ωB97M-V/C-PCM//B3LYP-D4 run on oxidation of the Ge–Sn linkage in the GeSn model compound GeH3–SnH3 with AcOOH in H2O, +3 explicit H2O, 1 M etchant, 1-step oxidation (remark: this method missed its lab check) finished: Gibbs energy of the reactant complex relative to the separated reactants (25 °C) = 37.4 kJ/mol, Gibbs energy of the product complex relative to the separated reactants (25 °C) = -336.3 kJ/mol
LC-ωPBE-D3(BJ)/SMD//B3LYP-D4 run on Si–N scission of a water-solvated silicon nitride cluster (Si(NH2)2F-NH2) by HF in combination with the H3O⁺ cation, microsolvated by 3 additional H2O, c(preassociated etchant) = 1 mol/L, associative path (remark: this method missed its lab check) finished: Gibbs energy of the reactant complex relative to the separated reactants (25 °C) = -18.1 kJ/mol, Gibbs energy of the first transition state relative to the separated reactants (Si-F forms and 3 H transfers, 25 °C) = -8.2 kJ/mol, Gibbs energy of the first intermediate relative to the separated reactants (adduct, 25 °C) = -109.4 kJ/mol, Gibbs energy of the second intermediate relative to the separated reactants (adduct, 25 °C) = -108.1 kJ/mol, Gibbs energy of the second transition state relative to the separated reactants (Si-O forms, 25 °C) = -78.7 kJ/mol, Gibbs energy of the third intermediate relative to the separated reactants (adduct, 25 °C) = -114.0 kJ/mol
LC-ωPBE-D3(BJ)/SMD//B3LYP-D4 run on reaction Si(SiH3)2(OH)-SiH3 + HF (Si-Si cleavage, aqueous, Si cluster model), 4 additional explicit H₂O, etchant at 1 mol L⁻¹, associative reaction path (remark: this method missed its lab check) finished: Gibbs energy of the reactant complex relative to the separated reactants (25 °C) = 25.1 kJ/mol, Gibbs energy of the first transition state relative to the separated reactants (Si-F forms, 25 °C) = 72.7 kJ/mol, Gibbs energy of the first intermediate relative to the separated reactants (adduct, 25 °C) = 62.6 kJ/mol, Gibbs energy of the second transition state relative to the separated reactants (Si-Si breaks, 25 °C) = 109.8 kJ/mol, Gibbs energy of the second intermediate relative to the separated reactants (with the bond broken and a new group on the center, 25 °C) = 99.2 kJ/mol, Gibbs energy of the third transition state relative to the separated reactants (H transfer, 25 °C) = 98.5 kJ/mol
ωB97M-V/C-PCM//B3LYP-D4 run on aqueous cleavage of the Ge-S bond of Ge(OH)3-SGeH3 (a cluster model of sulfur-passivated germanium) by acid hydrolysis with H3O⁺, 3 additional explicit H₂O, etchant at 1 mol L⁻¹, associative reaction path (remark: this method missed its lab check; probably too high, as the hydronium must stay beside the bond) finished: Gibbs energy of the reactant complex relative to the separated reactants (25 °C) = 25.8 kJ/mol, Gibbs energy of the first transition state relative to the separated reactants (Ge-O forms and 2 H transfers, 25 °C) = 104.2 kJ/mol, Gibbs energy of the intermediate relative to the separated reactants (adduct, 25 °C) = 80.1 kJ/mol, Gibbs energy of the second transition state relative to the separated reactants (Ge-S breaks and H transfer, 25 °C) = 89.0 kJ/mol, Gibbs energy of the product complex relative to the separated reactants (25 °C) = 69.4 kJ/mol
LC-ωPBE-D3(BJ)/SMD//B3LYP-D4 run on aqueous cleavage of the Ge-H bond of GeH(GeH3)2-H (a cluster model of germanium) by water (helped by F⁻), 3 more waters included explicitly, 1 mol dm⁻³ etchant, proceeds directly with no adduct (remark: this method missed its lab check) finished: Gibbs energy of the reactant complex relative to the separated reactants (25 °C) = 25.0 kJ/mol, Gibbs energy of the transition state relative to the separated reactants (Ge-O forms, Ge-H breaks and H transfer, 25 °C) = 162.5 kJ/mol, Gibbs energy of the product complex relative to the separated reactants (25 °C) = 33.5 kJ/mol
PBE0-D3(BJ)/SMD//B3LYP-D4 run on wet-etch step in which aqueous F⁻ breaks the Si-H bond on silicon (modeled as the cluster SiH(SiH3)2-H), 2 additional explicit H₂O, etchant at 1 mol L⁻¹, associative reaction path (remark: this method missed its lab check) finished: Gibbs energy of the reactant complex relative to the separated reactants (25 °C) = 32.6 kJ/mol, Gibbs energy of the first transition state relative to the separated reactants (Si-F forms, 25 °C) = 53.9 kJ/mol, Gibbs energy of the intermediate relative to the separated reactants (adduct, 25 °C) = 46.1 kJ/mol, Gibbs energy of the second transition state relative to the separated reactants (Si-H breaks and H transfer, 25 °C) = 108.2 kJ/mol, Gibbs energy of the product complex relative to the separated reactants (25 °C) = -0.9 kJ/mol
LC-ωPBE-D3(BJ)/SMD//B3LYP-D4 run on aqueous cleavage of the Zn-O bond of Zn(OH)(H2O)2-OZn(OH)(H2O)2 (a cluster model of an oxide of In, Ga, Zn or Sn, such as IGZO or ITO) by acid hydrolysis with H3O⁺, explicit solvation by 3 extra waters, 1 molar etchant, hydrolytic mechanism (remark: this method missed its lab check; a structure keeps a stray imaginary mode; includes the metal's uptake of water; the metal may hold too few waters; forms with a further bridge, which can be much lower, were left out) finished: Gibbs energy of the reactant complex relative to the separated reactants (25 °C) = -43.9 kJ/mol
LC-ωPBE-D3(BJ)/SMD//B3LYP-D4 run on the aqueous cleavage of the Si-N bond of SiF3-N(SiH3)2 (a cluster model of silicon nitride) by water (helped by H2PO4⁻), 3 further explicit waters, etchant at 1 mol/L, associative path (remark: this method missed its lab check) finished: Gibbs energy of the reactant complex relative to the separated reactants (25 °C) = 29.5 kJ/mol, Gibbs energy of the first transition state relative to the separated reactants (Si-O forms and H transfer, 25 °C) = 34.7 kJ/mol, Gibbs energy of the first intermediate relative to the separated reactants (adduct, 25 °C) = -24.3 kJ/mol, Gibbs energy of the second transition state relative to the separated reactants (Si-O forms, 25 °C) = 5.5 kJ/mol, Gibbs energy of the second intermediate relative to the separated reactants (adduct, 25 °C) = -14.9 kJ/mol, Gibbs energy of the third transition state relative to the separated reactants (Si-O breaks and H transfer, 25 °C) = 20.7 kJ/mol
PBE0-D3(BJ)/SMD//B3LYP-D4 run on Si(NH2)3-NHSiH3 + 2 HF reaction in water (Si–N cleavage, silicon nitride cluster model), microsolvated by 3 additional H2O, c(preassociated etchant) = 1 mol/L, associative path (remark: this method missed its lab check) finished: Gibbs energy of the reactant complex relative to the separated reactants (25 °C) = -16.4 kJ/mol, Gibbs energy of the first transition state relative to the separated reactants (Si-F forms, 25 °C) = 9.8 kJ/mol, Gibbs energy of the first intermediate relative to the separated reactants (adduct, 25 °C) = -51.3 kJ/mol, Gibbs energy of the second transition state relative to the separated reactants (2 H transfers, 25 °C) = -46.8 kJ/mol, Gibbs energy of the second intermediate relative to the separated reactants (adduct, 25 °C) = -77.6 kJ/mol, Gibbs energy of the third transition state relative to the separated reactants (Si-F forms, 25 °C) = -46.5 kJ/mol
PBE0-D3(BJ)/SMD//B3LYP-D4 run on Si–F bond cleavage in Si(OH)3-F by H3PO4 in aqueous solution, 3 additional explicit H₂O, etchant at 1 mol L⁻¹, associative reaction path (remark: this method missed its lab check) finished: Gibbs energy of the reactant complex relative to the separated reactants (25 °C) = 7.1 kJ/mol, Gibbs energy of the first transition state relative to the separated reactants (Si-O forms, 25 °C) = 33.2 kJ/mol, Gibbs energy of the intermediate relative to the separated reactants (adduct, 25 °C) = 22.0 kJ/mol, Gibbs energy of the second transition state relative to the separated reactants (Si-F breaks and H transfer, 25 °C) = 64.5 kJ/mol, Gibbs energy of the product complex relative to the separated reactants (25 °C) = 23.6 kJ/mol
ωB97M-V/SMD//B3LYP-D4 run on wet-etch reaction in which liquid water breaks the Ge-Ge bond of germanium modeled as a Ge(GeH3)3-GeH3 cluster, adduct-free direct route in pure H₂O, 3 explicit waters in addition to the reactants (remark: this method missed its lab check) finished: Gibbs energy of the reactant complex relative to the separated reactants (25 °C) = 19.4 kJ/mol, Gibbs energy of the first intermediate relative to the separated reactants (with the bond broken and a new group on the center, 25 °C) = 166.7 kJ/mol, Gibbs energy of the second intermediate relative to the separated reactants (with the bond broken and a new group on the center, 25 °C) = 163.4 kJ/mol, Gibbs energy of the product complex relative to the separated reactants (25 °C) = 46.2 kJ/mol
ωB97M-V/SMD//B3LYP-D4 run on aqueous reaction Si(NH2)3-NHSiH3 + F⁻ + NH4⁺ (Si–N cleavage, silicon nitride cluster model), microsolvated by 3 additional H2O, c(preassociated etchant) = 1 mol/L, associative path (remark: this method missed its lab check) finished: Gibbs energy of the reactant complex relative to the separated reactants (25 °C) = 25.8 kJ/mol, Gibbs energy of the first transition state relative to the separated reactants (Si-F forms, 25 °C) = 56.6 kJ/mol, Gibbs energy of the first intermediate relative to the separated reactants (adduct, 25 °C) = 38.4 kJ/mol, Gibbs energy of the second transition state relative to the separated reactants (H transfer, 25 °C) = 50.8 kJ/mol, Gibbs energy of the second intermediate relative to the separated reactants (adduct, 25 °C) = 24.3 kJ/mol, Gibbs energy of the product complex relative to the separated reactants (25 °C) = -42.9 kJ/mol
r²SCAN-D4/SMD//B3LYP-D4 run on Ge(GeH3)2F–H + HF reaction in water (Ge–H cleavage, germanium cluster model), 3 additional explicit H₂O, etchant at 1 mol L⁻¹, associative reaction path (remark: this method missed its lab check) finished: Gibbs energy of the reactant complex relative to the separated reactants (25 °C) = 24.3 kJ/mol, Gibbs energy of the intermediate relative to the separated reactants (adduct, 25 °C) = 35.3 kJ/mol, Gibbs energy of the second transition state relative to the separated reactants (Ge-H breaks and H transfer, 25 °C) = 100.7 kJ/mol, Gibbs energy of the product complex relative to the separated reactants (25 °C) = -0.1 kJ/mol
LC-ωPBE-D3(BJ)/SMD//B3LYP-D4 run on breaking of the Si-O bond in a cluster model of SiO2, Si(OH)3-OSi(OH)3, on reaction with HF2⁻ in the aqueous phase, 4 additional explicit H₂O, etchant at 1 mol L⁻¹, associative reaction path (remark: this method missed its lab check) finished: Gibbs energy of the reactant complex relative to the separated reactants (25 °C) = -5.3 kJ/mol, Gibbs energy of the first transition state relative to the separated reactants (Si-F forms, 25 °C) = 39.2 kJ/mol, Gibbs energy of the intermediate relative to the separated reactants (adduct, 25 °C) = 17.9 kJ/mol, Gibbs energy of the second transition state relative to the separated reactants (Si-O breaks and H transfer, 25 °C) = 34.1 kJ/mol, Gibbs energy of the product complex relative to the separated reactants (25 °C) = -2.5 kJ/mol
LC-ωPBE-D3(BJ)/SMD//B3LYP-D4 run on aqueous cleavage of the Si-Ge bond of Si(OSiH3)3-GeH3 (a cluster model of SiGe under its native oxide) by F⁻, 3 additional explicit H₂O, etchant at 1 mol L⁻¹, associative reaction path (remark: this method missed its lab check) finished: Gibbs energy of the reactant complex relative to the separated reactants (25 °C) = 44.9 kJ/mol, Gibbs energy of the first intermediate relative to the separated reactants (adduct, 25 °C) = 34.8 kJ/mol, Gibbs energy of the second transition state relative to the separated reactants (Si-Ge breaks, 25 °C) = 67.0 kJ/mol, Gibbs energy of the second intermediate relative to the separated reactants (with the bond broken and a new group on the center, 25 °C) = 45.7 kJ/mol, Gibbs energy of the third transition state relative to the separated reactants (Si-O forms, 25 °C) = 69.8 kJ/mol, Gibbs energy of the third intermediate relative to the separated reactants (with the bond broken and a new group on the center, 25 °C) = 64.3 kJ/mol
PBE0-D3(BJ)/SMD//B3LYP-D4 run on cleavage of the Si–N bond of the silicon nitride cluster model Si(NHSiH3)2F-NHSiH3 by H3PO4 in aqueous solution, 3 additional explicit H₂O, etchant at 1 mol L⁻¹, associative reaction path (remark: this method missed its lab check) finished: Gibbs energy of the reactant complex relative to the separated reactants (25 °C) = 22.5 kJ/mol, Gibbs energy of the first transition state relative to the separated reactants (Si-O forms, 25 °C) = 40.4 kJ/mol, Gibbs energy of the first intermediate relative to the separated reactants (adduct, 25 °C) = 29.6 kJ/mol, Gibbs energy of the second transition state relative to the separated reactants (H transfer, 25 °C) = 35.1 kJ/mol, Gibbs energy of the second intermediate relative to the separated reactants (adduct, 25 °C) = 6.9 kJ/mol, Gibbs energy of the third intermediate relative to the separated reactants (adduct, 25 °C) = -2.5 kJ/mol